Simulation summary

Ge3HfLa(11-20) slab [P6_3/mmc, no. 194], 12.8 Å thick by GGA-PBEsol → density of electronic states g(E) within roughly 0.2 eV on either side of the Fermi level 0.325 states/eV per atom
AgIn5, (010) thin film, around 13 angstroms thick, outermost indium swapped out for lead by WC (remark: doubtful) → density of electronic states g(E) within roughly 0.2 eV on either side of the Fermi level 0.483 states/eV per atom